crystal  symmetry  theory  colour CIELAB (L*)  colour CIELAB (a*)  colour CIELAB (b*)  colour CIELAB (C*)
CuPt3Y2Ge4  No. 115  DFT (r2SCAN)  73  8  5  9
ScHf3As4  I4/mmm  DFT (r2SCAN)  66  -1  0.00  1
IrNi4Ca  No. 65  DFT (r2SCAN)  85  -2  3  3
GaAuMgCa  No. 38  DFT (r2SCAN)  79  0.00  -6  6
BiLaCa  No. 139  r2SCAN+rVV10  67  2  -4  5
AlNi2Y  No. 51  DFT (r2SCAN)  80  2  2  3
NiTaZr2  No. 123  DFT (r2SCAN)  85  0.00  8  8
Au2CaGe  No. 62  DFT (r2SCAN)  73  0.00  -8  8